Simulation summary

HSE06 gives lithium at the gallium position adjacent to interstitial fluorine in wurtzite gallium nitride (#186) (charge -2, spin 1/2, about Cs symmetry, nucleus: Ga with 4 N at 1.93 to 1.98 Å, 1.93 Å from the atom with the most spin, mean of 2 alike) (remark: the isotropic part lacks core polarization) a gallium-69 contact hyperfine constant of -78.9 MHz and an anisotropic part (A∥ − a$_{iso}$)/2 of the ⁶⁹Ga hyperfine interaction of -1.76 MHz.